DFT results

Calculations on monoclinic GaFe5 in C2/m (uniaxial strain ε = +1.6% along [010]) with LDA yield a density of states within about 0.2 eV of the Fermi level of 0.619 states/eV per atom, a spin polarisation near the Fermi level of 1.16 % and a largest spin moment on one atom of 2.319 μB.

With AM05, we obtain for NiAs-type MgSe in P63/mmc (+1.5% biaxial strain in the (0001) plane) a volume of 21 Å³/atom.

With OFR2, we obtain for tetragonal CuHf2H2 in I4/mmm a density of states within about 0.2 eV of the Fermi level of 0.630 states/eV per atom.

Calculations on tetragonal Nb3Ti3C4N2 in P4mm with r2SCAN+SOC yield a volume of 11 Å³/atom.

With r2SCAN, we obtain for orthorhombic AgYTeSe in Cmm2 a formation energy of -1.3 eV/atom.

With r2SCAN+SOC, we obtain for tetragonal SnWTiHf in P4mm a density of states within about 0.2 eV of the Fermi level of 0.519 states/eV per atom and a mean Fermi velocity of 3.438 10⁵ m/s.

Calculations on tetragonal NbTl2RbSe4 in I-42m with TM yield a hole mass (harmonic mean over directions) of 0.531 m_e.

With r2SCAN, we obtain for tetragonal Sn2W in I4/mcm a phonon-limited resistivity at 300 K of 21 μΩ cm.